DFT results

formula  space group  system  functional  remark  substitution energy E_sub [eV]
HfW2MoSi8  Fmmm, No. 69  Ge_Si center (next to 1 Mo, 5 Si and 4 W), 1 in every 16 substituted  HSE  doubtful: it includes the strain energy of another functional's geometry  0.60
Y2V2O7  Fd-3m  Pd substituting for V, 1 in 8  HSE  doubtful: it includes the strain energy of another functional's geometry  6.65
MgLa2InN  P4/mmm  Pb substituting for Mg, 1 in 6  SevenNet-l3i5 (machine-learned potential)  -  0.15
In3AlP2As2  P3m1, No. 156  Se_As center (next to 4 In), 1 in every 8 substituted  GGA-PBEsol  doubtful  0.01
SrYGa4  I-4m2, No. 119  Sc_Sr center, 1 in every 5 substituted  r²SCAN  -  -0.04
GaAl3B2P6  C2, No. 5  Te_P center (next to 2 Al and 2 B), 1 in every 18 substituted  r2SCAN+D3(BJ)  doubtful  1.70
La2Pd4GaAl3  C222  K substituting for La, 1 in 6  MACE-MPA-0 (machine-learned potential)  doubtful  2.24
K4Na2AsBi  P-6m2, No. 187  Sn_Bi center, 1 in every 4 substituted  BLYP  doubtful: it includes the strain energy of another functional's geometry  1.31
inverse perovskite Ba3PbO  Pm-3m  Sb substituting for Pb, 1 in 7  r²SCAN  -  -0.87
Zr2IrP  P-1  Ti substituting for Zr (next to 3 Ir and 4 P), 1 in 16  HSE  -  0.63
In4NPAs2  Pm, No. 6  Cd_In center (site 1 of 4), 1 in every 16 substituted  DFT-LDA  doubtful: it includes the strain energy of another functional's geometry  0.86
TiCu3Al2  P6_3/mmc, No. 194  Si_Al center, 1 in every 12 substituted  SevenNet-0 (machine-learned potential)  -  -0.03
Al  I4/mmm  Bi on a lattice site, 1 of 36 replaced  r²SCAN  -  2.03
Pt3Cu2Al3  P4mm  Au substituting for Cu (next to 8 Al and 4 Pt), 1 in 8  r²SCAN  -  -0.31
CdHgZn2Te4  R3m, No. 160  Mg_Zn center (site 2 of 2), 1 in every 8 substituted  GGA-PBEsol  -  -0.85
MgZn3O4  Cc, No. 9  Cu_Zn center (site 3 of 3), 1 in every 12 substituted  GGA-PBEsol  -  2.69
Y3IrPd2Al3  P31m, No. 157  Pt_Pd center, 1 in every 6 substituted  r2SCAN+SOC  -  -0.91
hexagonal gallium(II) sulfide  -  Sb_Ga center, 1 in every 16 substituted  r²SCAN  doubtful: it includes the strain energy of another functional's geometry  2.82
strontium orthosilicate (Sr2SiO4)  Fddd, No. 70  Ga_Si center, 1 in every 6 substituted  HSE  -  6.74
FeSn2  Fmmm  Y substituting for Sn (site 1 of 2), 1 in 24  GGA-PBEsol  -  -0.82
LaCuSe2  P2_1/c, No. 14  Cl_Se center (3-fold site), 1 in every 16 substituted  r²SCAN  -  0.39
In3AlP2Sb2  Pm  Sn substituting for P (next to 1 Al and 3 In), 1 in 8  GGA-PBEsol  -  1.26
PdPt2Sb2  R-3m, No. 166  In_Sb center, 1 in every 14 substituted  MS1  doubtful: it includes the strain energy of another functional's geometry  0.46
Sn5Ge6Si5  P1, No. 1  Al_Ge center (site 5 of 6), 1 in every 12 substituted  TM  doubtful: it includes the strain energy of another functional's geometry  0.21
MgPbSe2  R3m, No. 160  Al_Mg center, 1 in every 7 substituted  PET-OMat-S (machine-learned potential)  -  1.06
HfPt4S2Se8  -  Br substituting for Se (site 6 of 8) in a sheet, 1 in 16  HSE  doubtful: the cells may differ in a second way, such as a distortion that only some of them made, so their differences needn't come from the stated change  0.86
Sc5Si3  P6_3/mcm, No. 193  Sn_Sc center (15-fold site), 1 in every 20 substituted  r2SCAN+SOC  doubtful: it includes the strain energy of another functional's geometry  1.55
Ti6Pt7Al16  Fm-3m, No. 225  Si_Al center (13-fold site), 1 in every 16 substituted  rVV10  doubtful: it includes the strain energy of another functional's geometry  1.27
Ga4GeSb2Te  I-42m, No. 121  Bi_Sb center, 1 in every 10 substituted  r2SCAN+rVV10  -  0.51
CuAu-ordered copper indium sulfide  -  Al_In center, 1 in every 8 substituted  r²SCAN  -  -1.23
YAg5  F-43m, No. 216  Pt_Ag center (6-fold site), 1 in every 20 substituted  r2SCAN+SOC  doubtful: it includes the strain energy of another functional's geometry  -1.00
Y3AuAl3Ge2  P31m  Sr substituting for Y, 1 in 9  HSE  -  1.07